A surface O atom (bonded to Ti, and to Ti of the adsorbate; 0.3 Å above the adsorbate-free surface's top heavy atom) beside the adsorbed product of the step O-Ti(OEt)3* + H2O → O-Ti(OH)(OEt)2* + EtOH (earlier: Ti(OEt)4 monomer binds at O-H and loses OEt as EtOH) on OH-terminated anatase TiO2(001) (4.7 terminal OH nm⁻²) (surface coverage 0.78 nm⁻²) was studied in r2SCAN+rVV10 (remark: the real surface's full reconstruction is left out; the product may have lower forms), where its oxygen–titanium bond length equals 1.78 angstrom and its surface–adsorbate O–Ti bond length equals 1.84 angstrom.